First-principles data

| Crystal | Space group | System | Functional | Result |
|---|---|---|---|---|
| titanium palladium silicide Ti2PdSi2 | #127 | - | OFR2 | average DOS within approximately ±0.4 eV of the Fermi level 0.570 states/eV per atom |
| copper zirconium sulfide Cu2ZrS3 | - | 2D form | LDA | E_vac − E_VBM 5.55 eV |
| TiRu3Al2 intermetallic | #123 | (110)-oriented surface, 8.5 Å thick film | r2SCAN | mean nearest-neighbour distance 2.567 Å; slab thickness d between the centres of the outermost atoms 6.376 Å; shortest interatomic distance d_min 2.552 Å |
| hafnium tantalum nitride Hf4TaN4 | #87 | - | r2SCAN+SOC | volume per atom 12.5 Å³ per atom |